Simulation summary

Task: estimate the SCAN result for AuRaSF (P4/nmm).
Answer: electron effective mass m* 0.27 mₑ

Task: estimate the PBEsol+D3(BJ) result for GaIn3TeSeS2 (Cm).
Answer: electron effective mass m* 0.10 mₑ

Q: What does r2SCAN meta-GGA give for SrRb2Se2O8 (R-3m)?
A: The electron effective mass m* is 0.51 mₑ.

Q: What does r2SCAN meta-GGA give for Cd3Be2SSe4 (Imm2)?
A: The electron effective mass m* is 0.18 mₑ.

Task: estimate the DFT (PBEsol) result for GaAlCaTe4 (Ama2).
Answer: electron effective mass m* 0.24 mₑ

Task: estimate the r2SCAN meta-GGA result for SrBaSi (F-43m).
Answer: electron effective mass m* 1.14 mₑ

Task: estimate the DFT (PBEsol) result for MnRb2I4 (I4/mmm).
Answer: electron effective mass m* 2.57 mₑ

Task: estimate the r2SCAN meta-GGA result for CdRb2F2I2 (I4/mmm).
Answer: electron effective mass m* 0.43 mₑ

Task: estimate the r²SCAN+D4 result for CdZnK2STe2 (Cm).
Answer: electron effective mass m* 0.34 mₑ

Q: What does r2SCAN meta-GGA give for CsSbTe2 (R-3m)?
A: The electron effective mass m* is 0.16 mₑ.

Q: What does HISS give for Pb2SiO4 (I4/mmm)?
A: The electron effective mass m* is 0.32 mₑ.

Task: estimate the DFT-LDA result for Rb3SeO4H (P-43m).
Answer: electron effective mass m* 1.18 mₑ

Q: What does TASK give for InGa2Sb2As (Imm2)?
A: The electron effective mass m* is 0.04 mₑ.

Q: What does r2SCAN meta-GGA give for Sn2CdZnMg2O8 (Imm2)?
A: The electron effective mass m* is 0.27 mₑ.

Task: estimate the DFT (PBEsol) result for HgMg3Se4 (P-43m).
Answer: electron effective mass m* 0.13 mₑ

Task: estimate the TASK result for BeMgPH (P3m1).
Answer: electron effective mass m* 0.36 mₑ